[TPSS] NaS (Cmcm), substitutional calcium impurity at the sodium site (site 2 of 2), under +1.5% of biaxial strain in the (11-20) plane, 25% Ca: cell spin magnetic moment = 0.992 Bohr magnetons, largest on-site spin moment = 0.270 Bohr magnetons